crystal  case  method  remark  initial-state oxygen 1s core-electron binding energy minus its mean value in the film without defects [eV]  ΔE_B(O 1s, initial state) with respect to the same site in the defect-free cell [eV]
reduced-density amorphous InGaZnO4 (ρ = 5.24 g cm⁻³)  O atom (bonded to 2 Ga and 1 Zn; 3.02 Å from the defect) at an O vacancy holding two H (charge 0; as two H on metals; the missing O was bonded to 2 Ga and 1 Zn; nearest metals Ga at 1.7 Å, Ga at 1.9 Å, Zn at 3.4 Å, In at 3.9 Å and Ga at 4.1 Å)  DFT (r2SCAN)  not checked against measurements; a learned potential made the glass; with the core hole its sign may differ  0.16  0.18